First-principles data

Task: estimate the r2SCAN result for Co2Al9 in P2_1/c, monoclinic.
Answer: √⟨u²⟩ per Cartesian component for Co at 298 K 0.061 angstrom and √⟨u²⟩ per Cartesian component for Al at 298 K 0.084 angstrom

Q: What does r2SCAN+rVV10 give for Hg3AsSe4I in P6_3mc, hexagonal?
A: The √⟨u²⟩ per Cartesian component for Hg at 298 K is 0.178 angstrom, the √⟨u²⟩ per Cartesian component for As at 298 K is 0.131 angstrom, the √⟨u²⟩ per Cartesian component for Se at 298 K is 0.137 angstrom and the √⟨u²⟩ per Cartesian component for I at 298 K is 0.143 angstrom.

Q: What does r2SCAN give for YbClF in P4/nmm?
A: The √⟨u²⟩ per Cartesian component for Yb at 298 K is 0.090 angstrom, the √⟨u²⟩ per Cartesian component for Cl at 298 K is 0.102 angstrom and the √⟨u²⟩ per Cartesian component for F at 298 K is 0.097 angstrom.

Q: What does r2SCAN+rVV10 give for Ba2SrCaS4 in P2/m, monoclinic?
A: The √⟨u²⟩ per Cartesian component for Ba at 298 K is 0.094 angstrom, the √⟨u²⟩ per Cartesian component for Sr at 298 K is 0.091 angstrom, the √⟨u²⟩ per Cartesian component for Ca at 298 K is 0.101 angstrom and the √⟨u²⟩ per Cartesian component for S at 298 K is 0.097 angstrom.

Q: What does r2SCAN give for HoPS4 in I41/acd?
A: The √⟨u²⟩ per Cartesian component for Ho at 298 K is 0.098 angstrom, the √⟨u²⟩ per Cartesian component for P at 298 K is 0.091 angstrom and the √⟨u²⟩ per Cartesian component for S at 298 K is 0.110 angstrom.

Task: estimate the r2SCAN+U result for kagome-staircase manganese orthovanadate.
Answer: √⟨u²⟩ per Cartesian component for Mn at 298 K 0.084 angstrom, √⟨u²⟩ per Cartesian component for V at 298 K 0.068 angstrom and √⟨u²⟩ per Cartesian component for O at 298 K 0.089 angstrom

Task: estimate the r2SCAN+U result for ZnCoGeO4 in P4_122, tetragonal.
Answer: √⟨u²⟩ per Cartesian component for Zn at 298 K 0.072 angstrom, √⟨u²⟩ per Cartesian component for Co at 298 K 0.068 angstrom, √⟨u²⟩ per Cartesian component for Ge at 298 K 0.057 angstrom and √⟨u²⟩ per Cartesian component for O at 298 K 0.069 angstrom

Task: estimate the r2SCAN result for rhodium monotelluride in P6_3/mmc, hexagonal.
Answer: √⟨u²⟩ per Cartesian component for Rh at 298 K 0.098 angstrom and √⟨u²⟩ per Cartesian component for Te at 298 K 0.082 angstrom